Calculated properties

| Compound | Space group | Theory | Remark | Result |
|---|---|---|---|---|
| CaBi2 | No. 63 | DFT (PBEsol) | doubtful | density of states within about 0.2 eV of the Fermi level 0.396 states/eV per atom |
| tungsten phosphide (WP) | No. 225 | DFT (r2SCAN) | - | energy of formation 0.45 eV/atom |
| Eu3Pd4As4 | No. 47 | PBE+U | - | energy of formation -0.90 eV/atom |
| AlBNAs | No. 187 | r2SCAN0 | doubtful: the k-mesh, or the interpolation on it, may be too coarse | computed band gap 1.83 eV |